First-principles data

Within VASP (PBE), Pd-on-Pd(100) growth (substrate temperature 400 K, deposition rate 0.5 ML/s) is found to have a terrace migration barrier of 0.737 eV, a migration barrier over a descending step of 0.901 eV, a log10 island density (cm^-2) of 12.93, an uncoated seed fraction at a nominal thickness of 1 ML of 29.9 % and a fraction exchanged into the seed of 0.0 %. Rh(100) exposed to Pd at a flux of 0.1 ML/s at 440 K was studied in VASP (PBE), where its terrace migration barrier equals 0.694 eV, its log10 island density (cm^-2) equals 12.28, its uncoated seed fraction at a nominal thickness of 1 ML equals 10.7 % and its fraction exchanged into the seed equals 0.0 %.